ZnEt2 adsorbed on Ge(110), with one H on each top Ge atom, coverage 0.74 per nm², intact | r2SCAN+rVV10 | shortest adsorbate-surface Zn(ads)···H(surf) contact (non-bonded): 2.70 angstrom
amorphous indium-gallium oxide (3:1 In:Ga), In atom (bonded to 5 O; to 6 O without the defect; 3.80 Å from the defect) at interstitial H (charge -1; as a hydroxyl; nearest metals Ga at 2.3 Å, Ga at 2.4 Å, In at 2.8 Å, In at 3.0 Å and In at 3.1 Å) | HSE06 on r2SCAN geometries (remark: such values missed their lab check, which had only other elements; a learned potential made the glass; it may ionize in a larger cell; metals trap two of the electrons, and in HSE06 such forms are almost never as stable as charge +1) | C_Q(¹¹⁵In): 289 MHz
La on a Hf site at the (100) twin boundary of monoclinic HfO2, in charge state -1, with 1.10 nm² of boundary area per solute atom | DFT-PBEsol (remark: not checked against measurements; no finite-size charge correction) | segregation energy at the most stable site, relative to a substitutional site in bulk HfO2 (negative = favorable segregation): -0.11 eV
zinc-blende GaAs [F-43m], Zn on Ga's site next to interstitial H, charge 0, atom: As with 1 Zn at 2.38 Å and 3 Ga at 2.44 Å, 2.4 Å from the defect | DFT (r2SCAN) | ground-state q_Bader(As): -0.69 e | Δq_Bader(As) relative to the pristine bulk: -0.02 e